First-principles data

Task: estimate the HSE06 + SOC result for In0.3125Al0.3125Ga0.375N/GaN on ZnO(0001).
Answer: theoretical bandgap of GaN 3.04 eV

Task: estimate the r2SCAN+rVV10 result for BAsO4 (100) covered by ZrTe5 (021) (remark: this method failed a lab check: work of separation).
Answer: ideal work of separation (W_sep) 0.219 J/m2

Q: What does r2SCAN give for Mg3Se2S (space group Cc)?
A: The incompressibility is 53 GPa.

Q: What does r2SCAN+rVV10 give for BeTe (110) covered by Ba2Nb5O9 (001) (remark: this method failed a lab check: work of separation)?
A: The ideal work of separation (W_sep) is 0.543 J/m2.